Computed values

Q: What does r2SCAN meta-GGA give for a pair made of a Ga-on-Si substitution and a Mg-on-Si substitution in α-quartz silica (P3₂21, no. 154) (charge -1) (remark: such values missed their lab check)?
A: The defect-induced change in the 2p binding energy of one silicon atom 4.6 Å from the center of the defect (initial-state model, relative to the perfect crystal) is -1.56 eV and the defect-induced change in the 1s binding energy of one oxygen atom 4.6 Å from the center of the defect (initial-state model, relative to the perfect crystal) is -0.92 eV.

Q: What does optB88-vdW//rev-vdW-DF2 give for NH₂* on Rh(211) at an EtCp precoverage of 1.7 nm⁻² (1.78 nm² cell) (remark: the same calculation in rev-vdW-DF2 missed its lab check on clean surfaces; the clean surface's cell may differ in width)?
A: The adsorption energy relative to that on the clean surface (positive = destabilized) is 0.09 eV.

Task: estimate the r2SCAN meta-GGA result for a pair made of a Ti-on-Si substitution and a N monovacancy in beta-silicon nitride (on the N site with 3 Si neighbours at a mean 1.73 Å, net spin 0 μB at charge -1 and 1 μB at charge -2, in a metastable form at charge -2).
Answer: mass-weighted displacement ΔQ between charge states -1 and -2 0.97 amu^½ Å and maximum displacement of any atom between the q = -1 and q = -2 geometries 0.10 Å

Task: estimate the PBE0-D3(BJ) on r²SCAN+rVV10 geometries result for the reaction Si-N + HBr → Si-Br + H-N of one molecule with one Si-N bond in silicon-rich hydrogenated amorphous silicon nitride (SiN:H) with 13% H (modelled as Si52N56H16) (at one 1.73 Å bond picked as typical, with the attacked Si bonded to 1 H and 3 N, and the leaving N to 1 H and 2 Si at angles of 107° and 149° to the bond) (remark: the glass is a bond-switching model; the molecule falls apart with no barrier; the attacked bond doesn't fully break).
Answer: calculated band gap E_g of the simulation cell (Γ point, product) 3.96 eV

Task: estimate the r²SCAN-D4//ωB97X-D3(BJ) result for the gas-phase insertion W(CH3)6 + SiF2 → W(SiF2CH3)(CH3)5 (remark: the same calculation in ωB97M-V missed its lab check on transition metals' reaction enthalpies).
Answer: enthalpy change of the reaction at 298 K -225.5 kJ mol⁻¹

Task: estimate the r²SCAN on HSE06 geometries result for a pair made of a C-on-O substitution and a Ta-on-Hf substitution in m-hafnium oxide (charge 0, spin 1/2, on the O site with 4 Hf at a mean 2.20 Å, about C1 symmetry, nucleus: Ta with 6 O at 1.96 to 2.26 Å and 1 C at 2.03 Å, part of the defect, 2.03 Å from the atom with the most spin) (remark: transition-metal guests' couplings missed their lab check; this charge is never the stable one; the isotropic part lacks core polarization; in a test radical the isotropic part was over 25% off the all-electron value).
Answer: A_dip(¹⁸¹Ta) (A∥ = A_iso + 2A_dip) 3.45 MHz

Q: What does ωB97M-V/C-PCM//B3LYP-D4 give for Ge–O bond cleavage in Ge(OH)₃-OGe(OH)₃ (a cluster model of GeO₂) by H₃PO₄ in aqueous solution (2 further explicit waters, etchant at 1 mol/L, associative path) (remark: this method missed its lab check)?
A: The free energy of the pre-reaction complex with respect to the isolated reactants at 25 °C is 6.4 kJ mol⁻¹, the G(TS1) − G(separated reactants) for Ge–O formation at 25 °C is 11.2 kJ mol⁻¹, the Gibbs free energy of the first intermediate (adduct) relative to the separated reactants at 25 °C is 9.8 kJ mol⁻¹, the Gibbs free energy of the second transition state (H transfer) relative to the separated reactants at 25 °C is 33.1 kJ mol⁻¹, the relative free energy at 25 °C of the adduct formed as the second intermediate, with the sum of the isolated reactants set to zero is 14.6 kJ mol⁻¹ and the Gibbs free energy of TS3 (Ge-O bond cleavage) relative to the separated reactants at 25 °C is 19.0 kJ mol⁻¹.

Q: What does r2SCAN meta-GGA give for an O atom (bonded to 3 In and 1 Ga; 3.10 Å from the defect) at interstitial H (charge +1; as a hydroxyl; nearest metals In at 2.4 Å, In at 2.6 Å, In at 2.6 Å, In at 2.8 Å and In at 2.9 Å) in amorphous In-Ga mixed oxide with a molar In-to-Ga ratio of 3:1 (remark: such values missed their lab check; a learned potential made the glass)?
A: The ¹⁷O quadrupolar coupling constant C_Q is 1.64 MHz and the asymmetry parameter η of the electric field gradient tensor is 0.23.